[WC] CaHF (P4222): median energy of the optical transitions = 8.159 eV
[r²SCAN+D3(BJ)] C24H15F6O8SbS8 (P-1, #2): energy of formation = -0.5 eV per atom
[r²SCAN+rVV10] WMo3S2Se6 (P3m1, #156): computed band gap = 0.8 eV
[HSE06+D3(BJ)] C22H25Br2NO2S2Ge (P-1): volume = 11 Å³ per atom
[HSE06] SiO2 (P21, #4): mean electron mass = 0.55 electron masses [experiment: SiO2 (amorphous): electron mass = 0.5 m_e (film, tunnelling effective mass, thermally grown thin oxide, Fowler-Nordheim tunnelling)]
[WC] MnFe2MgN (P4/mmm, #123), +1% biaxial strain in the (001) plane: net moment = 0.8 μB per atom
[AM05] NbCoGe (Pnma, #62): density of states within about 0.4 eV of the Fermi level = 0.625 states/eV per atom
[HSE12s] Sb4Ta2O11 (P-1, #2): computed smallest direct gap = 3.819 eV